* Sn2GeSiO8 in Imm2: GGA-PBEsol shear modulus (VRH average) 97.57 GPa, aggregate Young's modulus Y (VRH) 253.2 GPa
* Suzuki-type MgLi6Cl8 in #225, neutral Cl monovacancy (6-fold site), 30-atom cell, μi = μi(pure element): GGA-PBE (remark: doubtful: it includes the strain energy of another functional's geometry) E_form 4.7 eV
* ordered In0.4Ga0.6P in #8: HSE06@PBE computed band gap Eg 1.7 eV; vs observed: In0.4Ga0.6P (alloy, F-43m): band gap = 1.85 eV (approximate, 30-35 nm film made by In ion implantation into GaP(111) and annealing)
* ordered ZnS0.4Se0.6 in #119, (100) surface, 4.0 Å thick layer: PET-OMAD-S (machine-learned potential) surface energy 0.4 J/m2
* pyrite FeSe2, (001) surface, 8.6 Å thick layer: GGA-PBE (remark: doubtful) CBM depth below vacuum 4.1 eV
* CO2 in #152, (0001) surface, 4.6 Å thick layer: MACE-MPA-0 (machine-learned potential) surface energy -1.0 J/m2
* Ru in #225: GGA-PBE density of states N(E) averaged over approximately EF ± 0.2 eV 1.111 states/eV per atom, average vF 6.653 10⁵ m/s
* SnSb in I-4m2, (100) surface, 15.1 Å film: GGA-PBE surface energy 0.3 J/m2
* FeNi, slab model of the (110) surface, roughly 9 Å in thickness, a {100} face of the cubic parent, outermost iron substituted with ruthenium: GGA-PBE average nearest-neighbor distance 2.493 Å, vertical distance between the top and bottom atoms 7.321 Å, nearest-neighbour distance from a substitution site to the rest of the slab 2.526 Å
* SnCoMn in #194, (11-20) surface, 4.3 Å thick layer: SevenNet-0 (machine-learned potential) surface energy 1.0 J/m2
* ordered SnSSe0.5Te0.5 in #8: r2SCAN+D3(BJ) (remark: doubtful: it includes the strain energy of another functional's geometry) ΔEf -0.4 eV per atom
* ordered PtSSe0.5Te0.5 in #8: PET-OMat-S (machine-learned potential) (remark: doubtful: it relaxed to a cell whose proportions differ from the given one's by over 8%; without LO-TO splitting) highest optical phonon frequency at Γ 308 1/cm